Calculations on the P6/mmm ZrB₂ (10-11)/Cmcm ScGe (111) interface with r2SCAN+rVV10 yield a work of interfacial separation of 2.76 J/m^2, a minimum distance across the interface d_min of 2.26 Å and a Φ(film) − Φ(substrate) of -0.15 eV.
With r2SCAN+rVV10, we obtain for monolayer WSSe (Se side down) contacted by TiC (100) an unrelaxed W_sep of 0.424 J/m^2, an interface distance d of 3.276 Å, a contact work function of 4.682 eV and a vacuum level with the sheet relative to that without it of 0.527 eV.
Calculations on R3m InGaZnO4(11-20) on P-3m1 Mg3Sb2(10-11) with r2SCAN+rVV10 with HSE06 band edges yield an E_v(film) - E_v(substrate) of -3.02 eV and an E_c(film) - E_c(substrate) of -0.55 eV.
Calculations on the R-3m B₆P (10-11)/Fm-3m NiO (100) interface with r2SCAN+rVV10 with HSE06 band edges yield an E_v(film) - E_v(substrate) of -0.21 eV and an E_c(film) - E_c(substrate) of -1.63 eV.
With dielectric-dependent PBE0, we obtain for the GaN–amorphous Ga₀.₈La₀.₂O₁.₀₉N₀.₂₇ interface (remark: a learned potential made the glass) a computed dielectric film band gap (E_g) of 3.984 eV.
Calculations on the Fm-3m Pt (100)/P-3m1 Nd₂O₂S (01-11) interface with r2SCAN+rVV10 yield a minimum distance across the interface d_min of 2.10 Å and an interface dipole potential step ΔV of 2.00 eV.
With r2SCAN+rVV10 with HSE06 band edges, we obtain for I-42d ZnCN2(100) on I-42d CdGeAs2(110) an E_v(film) - E_v(substrate) of -1.97 eV and an E_c(film) - E_c(substrate) of 2.50 eV.
Calculations on monolayer ZrNCl contacted by Al (111) with r2SCAN+rVV10 with HSE06 band edges (remark: this method failed a lab check: a barrier's change between two contacts, against spectra) yield an n-type Schottky barrier of 0.196 eV and a p-type Schottky barrier of 2.685 eV.
Calculations on Ia-3 Gd₂O₃ (110) with an I4/mmm Pt₂Si (101) overlayer with r2SCAN+rVV10 with HSE06 band edges (remark: this method failed a lab check: a barrier's change between two metals on one substrate; 4f levels left out) yield an n-type Schottky barrier of 2.75 eV and a p-type Schottky barrier of 2.64 eV.
Calculations on the interface between Y₂C and ZnO (000-1) with r2SCAN meta-GGA yield an interfacial energy γ of -8.41 J/m^2.
Calculations on Cm InGa3N4(010) [wurtzite (11-20)] on Pmc21 AlGaN2(100) [wurtzite (11-20)] with r2SCAN+rVV10 with HSE06 band edges yield an E_v(film) - E_v(substrate) of 0.69 eV and an E_c(film) - E_c(substrate) of -1.51 eV.
With r2SCAN with HSE06 band edges, we obtain for the interface between Ca₂In and AlN (0001) (remark: this method failed its lab check) an n-type Schottky barrier of 2.12 eV and a p-type Schottky barrier of 3.49 eV.